First-principles data

DFT-LDA gives the (1 0 0) surface plane of orthorhombic Rh6VTi5 [Immm, no. 71] a specific surface energy of 2.66 J/m². r²SCAN predicts that interstitial Ar in orthorhombic Al4ZnNi2La [Immm, no. 71] has a binding energy of a single interstitial Ar atom of -5.36 eV, a relaxation volume of one Ar interstitial of 33.0 Å³ and a total magnetic moment of the cell with one extra Ar atom relative to the pristine cell of 0.00 μB. a fit to the RPA's screening (on r2SCAN's bands) gives orthorhombic Zn4CdSe4S [Imm2, no. 44] a range-separation parameter of the model dielectric function of 1.22 Å⁻¹. r2SCAN+rVV10 predicts that orthorhombic HfLa2Se5 [Pnma, no. 62] has an E_form of -2.08 eV atom⁻¹. r²SCAN predicts that the (11-22) surface plane of hexagonal Co3Mn2Th [P6/mmm, no. 191] has an electron work function of 3.78 eV. the study of doping limits (r2SCAN+rVV10, against HSE06's band edges) predicts that orthorhombic InScS3 [Cmc21, no. 36] has an n-type Fermi-level pinning position below the conduction band edge of 0.20 eV and a p-type doping limit above the VBM of 0.48 eV. GGA-PBEsol predicts that interstitial Al in Pd5Si [C2/m] has a total magnetic moment of the cell with one extra Al atom relative to the pristine cell of 0.00 μB. r2SCAN+rVV10 predicts that monoclinic CuBiO2 [P21/m, no. 11] has an atomic volume of 15.8 Å3/atom. r²SCAN gives η-carbide-type Cu2Ti4O an E_form of -0.97 eV atom⁻¹. r2SCAN+rVV10 gives the (1 1 -1) surface plane of monoclinic ordered Hf0.5Zr0.5O2 [P21/c, no. 14] a VBM depth below vacuum of 7.19 eV. r²SCAN gives orthorhombic Cd2SrCl6 [Pbcn, no. 60] a magnetization M of 0.00 μ_B/atom. r²SCAN predicts that Mg2Mn3O8 [C2/m] has a theoretical density of 4.34 g cm⁻³, an energy above the convex hull of competing phases of -3 meV atom⁻¹ and a cohesive energy of the solid of 5.11 eV atom⁻¹.